Calculated properties

When a C interstitial (Cᵢ) in cubic RuSi [Pm3̄m] (under 1 bar each of CH4 and H2, if no compound forms) is calculated with PBEsol on rescaled r2SCAN geometries (remark: not checked against measurements), the log10 of the equilibrium concentration of dissolved C in atoms per host atom at 100 °C is -53.7, the log10 of the equilibrium concentration of dissolved C in atoms per host atom at 400 °C is -27.5 and the log10 of the equilibrium concentration of dissolved C in atoms per host atom at 800 °C is -15.1. When C bound to a monovacancy in cubic W [Im3̄m] (vacancies in equilibrium, under 1 bar each of CH4 and H2, if no compound forms) is calculated with RPBE on rescaled r2SCAN geometries (remark: not checked against measurements), the log10 of the equilibrium concentration of dissolved C in atoms per host atom at 100 °C is -50.4, the log10 of the equilibrium concentration of dissolved C in atoms per host atom at 400 °C is -25.3 and the log10 of the equilibrium concentration of dissolved C in atoms per host atom at 800 °C is -13.4. When a C interstitial (Cᵢ) in cubic Nb [Im3̄m] (under 1 bar each of CH4 and H2, if no compound forms) is calculated with PBEsol on rescaled r2SCAN geometries (remark: the same calculation in r2SCAN missed its lab check on heats of solution; beyond the dilute limit, so only a formal value), the log10 of the equilibrium concentration of dissolved C in atoms per host atom at 100 °C is 4.7, the log10 of the equilibrium concentration of dissolved C in atoms per host atom at 400 °C is 5.1 and the log10 of the equilibrium concentration of dissolved C in atoms per host atom at 800 °C is 5.6. We ran r²SCAN on C bound to a monovacancy in cubic Cu [Fm3̄m] (vacancies in equilibrium, under 1 bar each of CH4 and H2, if no compound forms) (remark: not checked against measurements) and found that its log10 of the equilibrium concentration of dissolved C in atoms per host atom at 100 °C is -54.9, its log10 of the equilibrium concentration of dissolved C in atoms per host atom at 400 °C is -27.6 and its log10 of the equilibrium concentration of dissolved C in atoms per host atom at 800 °C is -14.7. When interstitial C in Ru [P63/mmc] (under 1 bar each of CH4 and H2, if no compound forms) is calculated with r²SCAN (remark: this method missed its lab check on heats of solution), the log10 of the equilibrium concentration of dissolved C in atoms per host atom at 100 °C is -29.8, the log10 of the equilibrium concentration of dissolved C in atoms per host atom at 400 °C is -14.2 and the log10 of the equilibrium concentration of dissolved C in atoms per host atom at 800 °C is -6.8. When interstitial C in Ti2N [P42/mnm] (C takes a site of N and pushes that atom out, under 1 bar each of CH4 and H2, if no compound forms) is calculated with RPBE on rescaled r2SCAN geometries (remark: not checked against measurements; the lowest interstitial has a host atom off its site, which may take a high barrier to reach; in the undisturbed crystal it would dissolve less, bind to vacancies much more strongly and perhaps move faster), the log10 of the equilibrium concentration of dissolved C in atoms per host atom at 100 °C is -3.3.